With r2SCAN+rVV10//rev-vdW-DF2, we obtain for the surface reaction BHCl2_ads → BCl2_ads + H_ads on single-crystal Ni(111) (remark: not checked against measurements) a reaction energy for separately adsorbed reactants and products of 0.04 eV.

With CCSD(T)//ωB97X-D3(BJ), we obtain for the polar dissociation of an isolated TaClBr2 molecule to TaBr2⁺ and Cl⁻ by electron impact (remark: not checked against measurements; a ground state's spin is unsure) a thermochemical threshold at 0 K of 8.80 eV.

With rev-vdW-DF2, we obtain for CH3C(CH2)CH3_ads → CH3C(CH)CH3_ads + H_ads on aluminum-terminated Al3Ti(110) (remark: this method missed its lab check; the surface itself rearranges) an activation barrier relative to the adsorbed reactant of 1.09 eV and a transition-state energy relative to the gas-phase reactant of 0.56 eV.

Calculations on the reaction [C5H9O2]* + Ru(EtCp)2 → EtCp* + [C5H9O2]Ru(EtCp) (Ru(EtCp)2 = bis(ethylcyclopentadienyl)ruthenium) at a full inhibitor layer of pivalic acid (bound by tBuCOOH + NH2* → C5H9O2* + NH3; 3.4 per nm²), less one molecule per cell, on a-Si3N4 with an areal density of 4.3 per nm² for NH2 and 4.3 per nm² for NH (1.16 nm² cell, gas at 10 Pa) with transition-state theory on optB88-vdW//r2SCAN+rVV10 (remark: not checked against measurements; from a constrained structure, not a true saddle; its edge-sharing tetrahedra may be unusually reactive; one patch of a glass that a learned potential made; the slab has a lower form; with estimated vibrations) yield a log k (base 10, k in s⁻¹) for the surface reaction from the adsorbed state at 250 °C of -46.6.

With DFT-r2SCAN, we obtain for an O atom (bonded to 3 In and 1 Zn; 2.91 Å from the defect) at interstitial H (charge -1; as a hydroxyl; nearest metals In at 2.5 Å, In at 2.5 Å, In at 2.6 Å, Zn at 2.9 Å and Ga at 3.1 Å) in a-InGaZnO4 (remark: such values missed their lab check; a learned potential made the glass; metals trap two of the electrons, and in HSE06 such forms are almost never as stable as charge +1; includes a lasting rearrangement of the glass) an oxygen-17 quadrupolar coupling C_Q of 2.36 MHz and a η (EFG) of 0.22.

Calculations on the reaction CHNH2* → CNH2* + H* on Si-terminated tetragonal MoSi2(112) with RPBE//rev-vdW-DF2 (remark: the surface itself rearranges) yield an activation barrier relative to the adsorbed reactant of 0.96 eV.

With ωB97M-V/SMD//B3LYP-D4 with no outer waters, we obtain for the neutral complex [Hf(C2H4NO2)(OH)3(H2O)2] in water (distorted pentagonal bipyramidal, singlet, ligand bound by 1 O on N and 1 carbonyl O, protonated at amide N; ligand, in any protonation state: acetohydroxamate) a HOMO energy level (E_HOMO) of -8.944 eV, an energy of the lowest unoccupied molecular orbital (which may be diffuse) of 0.669 eV, a gas-to-solution transfer energy (continuum solvent model) of -186.2 kJ mol⁻¹ and a dipole magnitude of 15.56 D.

Calculations on the reaction AlH(acac)* → Al(acac)* + H* on Ir(111) (acac: acetylacetonate) with harmonic transition-state theory on RPBE//rev-vdW-DF2 (remark: a stray imaginary mode, so a lower structure may lie near; no saddle was found on the path) yield a 200 °C forward rate constant, log10(k/s⁻¹) of 12.6, a 300 °C forward rate constant, log10(k/s⁻¹) of 12.8, a 400 °C forward rate constant, log10(k/s⁻¹) of 12.9 and a log10 of the backward rate constant in site⁻¹ s⁻¹ at 300 °C and unit coverages of 13.1.

With a collision-limit estimate on CCSD(T)//PBE0-D3(BJ), we obtain for the gas-phase reaction Mo(SiMe3)F5 → MoF5 + SiMe3 (remark: not checked against measurements) an upper limit of log10 k∞ (k∞ in s⁻¹) at 200 °C of 2.8, an upper limit of log10 k∞ (k∞ in s⁻¹) at 300 °C of 5.8 and an upper limit of log10 k∞ (k∞ in s⁻¹) at 400 °C of 7.8.

Calculations on gaseous GeCl3CH3 with ωB97X-D3(BJ) yield an electric dipole magnitude of 2.72 D.

Calculations on the gas-phase reaction V(NtBu)(OiPr)3 → V(NtBu)(OiPr)2 + OiPr with ωB97M(2)//PBE0-D3(BJ) (remark: not checked against measurements) yield a ΔH_diss(298 K) of the bond of 392.1 kJ mol⁻¹.

With HSE06 ΔSCF on r2SCAN+rVV10 geometries, we obtain for a C atom (bonded to H and 2 C; the highest in binding energy of 3 such; one of 2 alike) of gaseous ethylbenzene (PhEt) (isolated molecule) a binding energy E_b of the carbon 1s level with respect to the vacuum level on a scale anchored to one measured peak of 290.16 eV and a carbon 1s core-electron binding energy shift (ΔCEBE) from C bonded to 4 H in gaseous CH4 of -0.68 eV.